r2SCAN+rVV10//rev-vdW-DF2 run on the reaction CH3CH2I* → C2H5* + I* on Co(0001) (remark: the same calculation in rev-vdW-DF2 missed its lab check; the barrier may be too low, as DFT didn't follow the whole path) finished: activation barrier from the adsorbed reactant = 0.18 eV, energy of the transition state relative to the gas-phase reactant = -1.03 eV
rev-vdW-DF2 run on splitting of surface-bound HCl into adsorbed chlorine and hydrogen atoms on Si-terminated NiSi2(111) (remark: this method missed its lab check) finished: activation barrier from the adsorbed reactant = 0.25 eV, energy of the transition state relative to the gas-phase reactant = 0.05 eV
rev-vdW-DF2 run on the reaction Ru(chd)(CO)3* → Ru(chd)(CO)2* + CO* on Ru(0001) precovered with 1.3 chd per nm², 1.59 nm² cell, chd: 1,3-cyclohexadiene (remark: this method missed its lab check on clean surfaces' barriers; the search may have missed a lower arrangement of the layer) finished: activation barrier from the adsorbed reactant = 0.36 eV, energy of the transition state relative to the gas-phase reactant = -3.33 eV, energy of the transition state less that on the clean surface, both relative to the gas = 0.20 eV
rev-vdW-DF2 run on reaction Al(CH2CHCH2)(N(CH3)2)* → Al(N(CH3)2)* + CH2CHCH2* on Al/Ir-terminated IrAl(110) (remark: this method missed its lab check) finished: activation barrier from the adsorbed reactant = 0.47 eV
r2SCAN+rVV10//rev-vdW-DF2 run on Si2H6* → SiH3SiH2* + H* on Si-terminated C54-TiSi2(111) with 8.8 Br/nm² preadsorbed, 1.36 nm² surface supercell (remark: the same calculation in rev-vdW-DF2 missed its lab check on clean surfaces' barriers; the surface itself rearranges; the layer has a lower arrangement that the search missed; the search may have missed a lower arrangement of the layer; may include a further rebuilding of the surface; the layer is metastable) finished: activation barrier from the adsorbed reactant = 1.64 eV
rev-vdW-DF2 run on MoNBr* → MoBr* + N* on the Mo/N-terminated β-Mo2N(001) surface (remark: this method missed its lab check; the surface itself rearranges) finished: activation barrier from the adsorbed reactant = 0.79 eV
RPBE//rev-vdW-DF2 run on the reaction CH3CCCCH3* → CH3CC* + CH3C* on Al-terminated RuAl(100) (remark: the saddle has no imaginary mode on a rigid slab) finished: activation barrier from the adsorbed reactant = 1.57 eV
r2SCAN+rVV10//rev-vdW-DF2 run on Rh(PF3)3* → Rh(PF3)2* + PF3* on Si-terminated RhSi(011) (MnP type, lattice parameters b < a < c) (remark: the same calculation in rev-vdW-DF2 missed its lab check) finished: activation barrier from the adsorbed reactant = 0.75 eV
rev-vdW-DF2 run on the reaction Al(CH3CH(CH2)CH3)3I* → Al(CH3CH(CH2)CH3)3* + I* on Al-terminated Al3Ta(110) (remark: this method missed its lab check; only an estimate, as no saddle converged) finished: activation barrier from the adsorbed reactant = 0.40 eV
optB88-vdW//rev-vdW-DF2 run on CHNH2* dissociation into NH2* and CH* on Mo(321) (remark: the same calculation in rev-vdW-DF2 missed its lab check) finished: activation barrier from the adsorbed reactant = 0.60 eV
r2SCAN+rVV10//rev-vdW-DF2 run on reaction Al(CH3)* → Al* + CH3* on Al/Sc-terminated Al3Sc(111) precovered with 9.5 C per nm², 1.16 nm² surface supercell (remark: the same calculation in rev-vdW-DF2 missed its lab check on clean surfaces' barriers; the surface itself rearranges; the layer rearranges into a higher form than its reference, and a lower one may exist; the layer has a lower arrangement that the search missed; the barrier may be far too high, as the path may not begin at the reactant's lowest pose; may include a further rebuilding of the surface; the top lies below the separated reactants or products) finished: activation barrier from the adsorbed reactant = 0.77 eV
optB88-vdW//rev-vdW-DF2 run on SiH3N(CH3)2(ads) → SiH2N(CH3)2(ads) + H(ads) on MoSi2(112) (tetragonal, Si termination, O precoverage 12.1 nm⁻²), 1.24 nm² surface supercell (remark: the same calculation in rev-vdW-DF2 missed its lab check on clean surfaces' barriers; the surface itself rearranges; the layer has a lower arrangement that the search missed; may include a further rebuilding of the surface) finished: activation barrier from the adsorbed reactant = 1.41 eV
rev-vdW-DF2 run on SiF3N(CH3)2* → N(CH3)2* + SiF3* on Si-terminated TaSi2(10-12) (remark: this method missed its lab check) finished: activation barrier from the adsorbed reactant = 0.37 eV, energy of the transition state relative to the gas-phase reactant = -0.21 eV
rev-vdW-DF2 run on the reaction CCH2CHC* → CCHCHC* + H* on Ir(211) (remark: this method missed its lab check) finished: activation barrier from the adsorbed reactant = 0.95 eV
optB88-vdW//rev-vdW-DF2 run on W(C2H5)Cl4(a) → W(C2H4)Cl4(a) + H(a) on the W(110) facet (remark: the same calculation in rev-vdW-DF2 missed its lab check) finished: activation barrier from the adsorbed reactant = 1.05 eV
rev-vdW-DF2 run on CH3C(CH)N* dissociation to CH3C(C)N* + H* on the NiAl(110) surface exposing both Al and Ni (remark: this method missed its lab check) finished: activation barrier from the adsorbed reactant = 1.00 eV
optB88-vdW//rev-vdW-DF2 run on the reaction SiO* → O* + Si* on Al-terminated γ-TiAl(110) (remark: the same calculation in rev-vdW-DF2 missed its lab check; the saddle has no imaginary mode on a rigid slab) finished: activation barrier from the adsorbed reactant = 0.06 eV, energy of the transition state relative to the gas-phase reactant = -2.95 eV
RPBE//rev-vdW-DF2 run on surface reaction CF(a) → C(a) + F(a) on the Cu(111) facet finished: activation barrier from the adsorbed reactant = 1.86 eV
r2SCAN+rVV10//rev-vdW-DF2 run on AlH3(N(CH3)3)* → AlH3* + N(CH3)3* on Al/Co-terminated CoAl(110) (remark: the same calculation in rev-vdW-DF2 missed its lab check; it probably has a faster way to split; the slab's lower magnetic state isn't used) finished: activation barrier from the adsorbed reactant = 0.88 eV, energy of the transition state relative to the gas-phase reactant = -3.04 eV
r2SCAN+rVV10//rev-vdW-DF2 run on the reaction SiHI3* → SiI3* + H* on Ni-terminated δ-Ni2Si(100) (axes b < a < c) (remark: the same calculation in rev-vdW-DF2 missed its lab check; it probably has a faster way to split) finished: activation barrier from the adsorbed reactant = 0.02 eV, energy of the transition state relative to the gas-phase reactant = -2.59 eV
rev-vdW-DF2 run on surface decomposition of SiClF* to SiCl* + F* on the Si termination of NbSi2(10-12) (remark: this method missed its lab check; the surface itself rearranges) finished: activation barrier from the adsorbed reactant = 0.42 eV
r2SCAN+rVV10//rev-vdW-DF2 run on BN(C(CH3)(NCH3))(CH3)_ad → Me-amd_ad + B_ad at the nickel (111) surface, Me-amd: N,N'-dimethylacetamidinate (remark: the same calculation in rev-vdW-DF2 missed its lab check) finished: activation barrier from the adsorbed reactant = 1.65 eV
RPBE//rev-vdW-DF2 run on the reaction SiH2N(C(CH3)(NCH3))(CH3)* → SiHN(C(CH3)(NCH3))(CH3)* + H* on Si-terminated IrSi(011) (axes b < a < c) (remark: the saddle has no imaginary mode on a rigid slab; the barrier may be too low, as DFT didn't follow the whole path) finished: activation barrier from the adsorbed reactant = 0.29 eV
rev-vdW-DF2 run on the reaction CH2CCHCCH2* → CH2CCHCCH* + H* on Si-terminated PtSi(011) (axes b < a < c) (remark: this method missed its lab check) finished: activation barrier from the adsorbed reactant = 1.31 eV